Formula	Symmetry	System	Method	Result
Pd8Pt2Mg	P-1	-	DFT-PBEsol	density of states within about 0.4 eV of the Fermi level 1.280 states/eV per atom
TiNbWAl	F-43m	(110) surface, 6.7 Å film	DFT-PBEsol	work function 4.5 eV
Mo13Nb3	Pm-3m	neutral vacant Nb site (VNb), 32-atom supercell	r2SCAN+D3(BJ)	density of states within about 0.4 eV of the Fermi level 0.619 states/eV per atom
Hf2AsP	R3m	(11-20) face, film thickness 10.9 Å	DFT-HSE06	work function 3.9 eV